DFT results

At the PBEsol on HSE06 geometries level, La at the Hf position adjacent to W at the Hf position in monoclinic HfO2 (charge -2, spin 3/2, about C1 symmetry, nucleus: O with 3 Hf at 2.03 to 2.13 Å, 2.86 Å from the atom with the most spin) shows an isotropic ¹⁷O hyperfine coupling a of -7.35 MHz, an axial ¹⁷O hyperfine coupling b (A∥ = a + 2b) of -1.31 MHz, a quadrupole coupling eQVzz/h of ¹⁷O of 2.02 MHz and a net spin on the atom (in its Voronoi cell) of 0.042 electrons.